DFT results

Sr$_{5}$In$_{3}$ (I4/mcm) | r2SCAN | Drude plasma frequency calculated with r2SCAN: 2.08 eV | electrical resistivity of a square nanowire 8 nm wide at 300 K (r2SCAN): 123.5 micro-ohm cm | r2SCAN electron-phonon resistivity at 77 K in the Ziman approximation: 19.99 micro-ohm cm | Drude relaxation time at 300 K (r2SCAN): 12.9 fs | temperature coefficient of resistivity (TCR) due to electron-phonon scattering at 300 K, calculated with r2SCAN: 0.339 % per K | r2SCAN electrical resistivity anisotropy ratio (max/min): 1.04
BaTa$_{7}$O$_{9}$ (P4/mmm) | the bands' velocities (r2SCAN, with PBEsol's spin-orbit correction) | Drude plasma frequency calculated with r2SCAN: 2.79 eV